[r2SCAN+rVV10] ThNiSn(110) on RbN3(101): ideal work of separation (W_sep) = 0.942 J m-2, shortest nearest-neighbor distance across the interface = 2.06 Å, interface dipole = 0.365 eV
[r2SCAN+rVV10] TiW(110) [bcc (110)] on Cu2GeSe3(010), coincidence cell 2 (remark: this method failed a lab check: work of separation): ideal work of separation (W_sep) = 2.97 J m-2
[r2SCAN+rVV10] P21/c SrBiO3(10-1) on F-43m InAs(110): ideal work of separation (W_sep) = 1.60 J m-2, shortest nearest-neighbor distance across the interface = 1.79 Å, interface dipole = -0.809 eV
[r2SCAN+rVV10] Pm-3m PbTiO3(110) on I-42d CuGaS2(101): ideal work of separation (W_sep) = 0.885 J m-2, shortest nearest-neighbor distance across the interface = 1.86 Å, interface dipole = -1.68 eV
[r2SCAN+rVV10] MoGe2(100) on LaZn(111): ideal work of separation (W_sep) = 2.75 J m-2, shortest nearest-neighbor distance across the interface = 2.46 Å, contact potential across the interface = 1.45 eV
[r2SCAN+rVV10] Ba3V2O8(0001) on WSe2(0001): ideal work of separation (W_sep) = 0.334 J m-2, shortest nearest-neighbor distance across the interface = 3.53 Å, interface dipole = -0.428 eV
[r2SCAN+rVV10] Fm-3m Al(111) on P-6m2 WN(0001): ideal work of separation (W_sep) = 5.30 J m-2, shortest nearest-neighbor distance across the interface = 2.74 Å, contact potential across the interface = -1.16 eV
[r2SCAN+rVV10] Fm-3m CaSe(100) on R-3m LaCuO2(01-12): ideal work of separation (W_sep) = 0.728 J m-2, shortest nearest-neighbor distance across the interface = 2.29 Å, interface dipole = 0.612 eV
[r2SCAN+rVV10] Fd-3m LuIr2(100) on P4/nmm Ba2OTe(001) (remark: this method failed a lab check: work of separation): ideal work of separation (W_sep) = 1.60 J m-2
[r2SCAN+rVV10] Pm-3m SrTiO3(110) on Pnma LaScO3(100): ideal work of separation (W_sep) = 2.84 J m-2, shortest nearest-neighbor distance across the interface = 1.96 Å, interface dipole = 0.249 eV
[r2SCAN+rVV10] ZrSiSe(001) on TaS2(0001): ideal work of separation (W_sep) = 0.353 J m-2, shortest nearest-neighbor distance across the interface = 3.32 Å, contact potential across the interface = -1.16 eV
[r2SCAN+rVV10] V3Si(110) on V3Ge(110), coincidence cell 3: ideal work of separation (W_sep) = 6.18 J m-2, shortest nearest-neighbor distance across the interface = 2.30 Å, contact potential across the interface = 1.13 eV